Simulation summary

* CsV2AsO8 (space group P-3): DFT-r2SCAN occupation n_4p per As atom 1.1, barycentre of the filled part of the As 4p band referenced to the valence band edge Ev -5.60 eV, occupation n_2p per O atom 4.8, barycentre of the filled part of the O 2p band referenced to the valence band edge Ev -2.08 eV
* YMn2P2 (space group I4/mmm): DFT-r2SCAN volume 16.1 Å³/atom